First-principles data

| Crystal | Symmetry | Case | Method | Remark | Result |
|---|---|---|---|---|---|
| Co grain-boundary diffusion in the (11-24)[1-100] symmetric tilt GB of HCP Ru | - | - | GGA-PBEsol | the same calculation in r2SCAN missed its lab check | energy of the substitutional Co above the most stable state of Co there 0.00 eV; energy of the pair of substitutional Co and a vacancy on Ru sites above the most stable state of Co there 1.48 eV; energy of the Co interstitial or interstitialcy above the most stable state of Co there 0.24 eV |
| orthorhombic Sb2Se3 | Pnma | Sn on Sb's site, on the 4c site with 5 Se neighbours at a mean 2.84 Å | r2SCAN+rVV10 | this charge state isn't settled | distance from the Sn atom to its nearest neighbour, Se (charge +1) 2.54 Å; displacement of the Sn atom from the lattice site (charge +1) 0.53 Å |